{"compound": "PtAg2", "system": "(10-11) film, about 11 Å thick ({511} on the underlying cubic axes), with Au for the outermost Ag", "method": "TASK", "computed E_gap [eV]": 0.00}
{"compound": "Na2Sb2Se3S", "space_group": "Pm", "method": "CAM-B3LYP", "median optical transition energy [eV]": 6.418}